DFT results

compound, space group, theory, result
MnCoLi₄O₆, C2, HSE06 hybrid DFT, calculated electronic band gap 2.98 eV
CrAcGeO₆, P-31c, r2SCAN+U, me* 4.10 mₑ
Rh₄NiY₂As₃, P-4m2, r2SCAN meta-GGA, Y 4d electron count per atom (filled states) 2.1; normalized first moment of the occupied Y 4d projected density of states about EF -2.82 eV; Ni 3d electron count per atom (filled states) 8.8; normalized first moment of the occupied Ni 3d projected density of states about EF -1.87 eV; Rh 4d electron count per atom (filled states) 8.3; normalized first moment of the occupied Rh 4d projected density of states about EF -3.16 eV
InCu₂Y₃, P4/mmm, r2SCAN meta-GGA, mean atoms-in-molecules (AIM) basin volume for Y 17.2 Å3; mean atoms-in-molecules (AIM) basin volume for Cu 25.5 Å3; mean atoms-in-molecules (AIM) basin volume for In 33.4 Å3
Zn₃PdBa₂Ge₄, P-4m2, r2SCAN meta-GGA, intraband plasma frequency 4.32 eV; RMS Fermi velocity 6.80 ×10⁵ m/s; λ × ρ0 19.4 ×10⁻¹⁶ Ω m²; smallest principal plasma frequency 2.77 eV; max. plasma freq. 4.91 eV; resistivity–mean free path product along the best axis 15.0 ×10⁻¹⁶ Ω m²
SnSc₄Te₃, I4/mmm, r2SCAN+rVV10, R at λ = 450 nm 36 %; R at λ = 550 nm 37 %; R at λ = 633 nm 38 %; R at λ = 650 nm 38 %
Sc10Sn3As3, P-62m, r2SCAN meta-GGA, intraband plasma frequency 1.78 eV; RMS Fermi velocity 2.03 ×10⁵ m/s; λ × ρ0 33.7 ×10⁻¹⁶ Ω m²; smallest principal plasma frequency 1.76 eV; max. plasma freq. 1.83 eV; resistivity–mean free path product along the best axis 33.2 ×10⁻¹⁶ Ω m²
Sc2MgCu, P4/mmm, r2SCAN meta-GGA, absorptive part of the interband relative permittivity at 0.5 eV 66; absorptive part of the interband relative permittivity at 0.75 eV 47; absorptive part of the interband relative permittivity at 1 eV 33; absorptive part of the interband relative permittivity at 1.25 eV 23; absorptive part of the interband relative permittivity at 1.5 eV 18; absorptive part of the interband relative permittivity at 2 eV 13